DFT results

Boltzmann equation in r2SCAN+U predicts that Ba3Fe2TeO9 in P6_3mc (remark: without scattering by spins) has a κ_lat anisotropy ratio (max/min) at 300 K from BTE calculations using r2SCAN with a Hubbard U correction of 1.01, a smallest principal value of the lattice thermal conductivity tensor at 300 K from the Boltzmann transport equation with r²SCAN+U of 2.59 W/(m K) and a κ_l,avg at T = 300 K from r²SCAN+U of 2.60 W/(m K).

GGA-PBEsol gives the Zr3AlO(110) surface in Pm-3m a work function Φ of 3.19 eV.

r2SCAN, intrinsic part, bands filled at 300 K gives KZr2Te4 in R-3m a SHC for spin along the spin-current direction (r2SCAN) of 8 ħ/e S/cm and a spin Hall conductivity (r2SCAN) of -43 ħ/e S/cm.

a fit to the RPA's screening (on r2SCAN's bands) gives leucophanite (NaCaBeSi2O6F) a screening wave vector of 1.41 Å⁻¹.

r2SCAN+rVV10 gives the Na8Cd(110) surface in I4/mmm a γ_surf of 0.26 J/m^2.

r²SCAN gives Mg3In2Se6 in R3 a bulk modulus B_0 of 33 GPa.

Meep, on r2SCAN with the gap of HSE06 gives Co3PtO6 in P2/m an extinction ratio of the wire-grid polariser at a wavelength of 365 nm of 18.0 dB and a wire-grid polarizer transmittance at 365 nm of 72 %.

r²SCAN gives CaO2 (calcium peroxide) in I4/mmm a heat of formation of -2.09 eV atom⁻¹. Experimentally, it has a formation enthalpy of -652.7 kJ/mol (C11, 298.15 K).

r²SCAN gives Ce2ThS3 in P-3m1 a cell volume per atom of 24.0 A^3/atom.

r2SCAN+rVV10 predicts that CoPt3 in Pm-3m has a bulk modulus B_0 of 255 GPa.

GGA-PBEsol predicts that ZrCo2Si2 in I4/mmm has a Δω = ω(compressed) − ω_0 of the highest Raman-active mode at 1% linear compression of 29.9 cm^-1.

r2SCANh predicts that Ag6(TeO6)(O2) in P-1 has a cell volume per atom of 15.1 A^3/atom.

ensemble Monte Carlo (on r2SCAN's valleys corrected by HSE06) predicts that K2NiF4-type barium orthostannate (bands: hse06, direction: fastest, kelvin: 213, field: 300, length: 50) has a peak drift velocity v_p of electrons at 213 K of 1.82 10⁷ cm/s, an applied field at 213 K needed to bring electrons to 90% of their highest drift velocity of 400 kV/cm, a drop in electron drift velocity from its peak to its value at twice the peak field at 213 K of 18 %, a 213 K electron drift velocity under an applied field of 300 kV/cm of 1.44 10⁷ cm/s, an average electron energy at 300 kV/cm and 213 K of 0.080 eV and an electron ⟨v⟩ over the first 50 nm travelled at F = 300 kV/cm and T = 213 K of 1.41 10⁷ cm/s.

r²SCAN gives LiAgGa in P-6m2 a cell volume per atom of 16.4 A^3/atom.

optB86b-vdW predicts that BaH2 in Pnma has a calculated energy gap of 2.83 eV.

HSE predicts that ZnBeSe2 in I-42d (remark: with a line 71% as strong at 121 cm⁻¹) has a HSE06 Raman shift of the most intense line above 50 cm⁻¹ of 189 cm^-1.